Calculated properties

crystal, symmetry, system, theory, remark, result
N2SmTh, R-3m, gap: HSE06, "Meep, on PBEsol", -, mask's difference in best focus between two pitches 6.7 nm; contrast of the mask's dense lines 98.8 %
IrSnZr, P-62m, gap: HSE06, "Meep, on r²SCAN", -, mask's difference in best focus between two pitches 7.5 nm; contrast of the mask's dense lines 93.5 %
Li2Pr2Ge3, Cmcm, gap: HSE06, an index that was given by hand, with an index that was given by hand, mask's difference in best focus between two pitches 12.4 nm; thickness for an optical density of 3 at 193 nm 75 nm; contrast of the mask's dense lines 94.6 %; film's refractive index n at 193 nm 1.08; film's extinction coefficient k at 193 nm 1.50
Ca3Pt2Bi3, Cmcm, gap: HSE06, an index that was given by hand, with an index that was given by hand, mask's difference in best focus between two pitches 12.8 nm; thickness for an optical density of 3 at 193 nm 54 nm; contrast of the mask's dense lines 92.8 %; film's refractive index n at 193 nm 1.07; film's extinction coefficient k at 193 nm 2.08
Nb4Ta4W, I4/mmm, gap: HSE06, "Meep, on r²SCAN", -, mask's difference in best focus between two pitches 12.9 nm; contrast of the mask's dense lines 90.2 %
Au6Cs8Na, R-3, gap: HSE06, "Meep, on PBEsol", -, mask's difference in best focus between two pitches 9.8 nm; contrast of the mask's dense lines 98.1 %
ZrTi3N4, Cmmm, gap: HSE06, an index that was given by hand, with an index that was given by hand, mask's difference in best focus between two pitches 7.4 nm; thickness for an optical density of 3 at 193 nm 59 nm; contrast of the mask's dense lines 99.2 %; film's refractive index n at 193 nm 2.62; film's extinction coefficient k at 193 nm 1.74
HfAl4C4, P-3m1, gap: HSE06, "Meep, on r²SCAN", -, mask's difference in best focus between two pitches 5.7 nm; contrast of the mask's dense lines 98.1 %